Simulation summary

1. lithium bismuth bromide (LiBiBr4) (C2/m, monoclinic): r2SCAN+rVV10 electron effective mass m* 0.47 m₀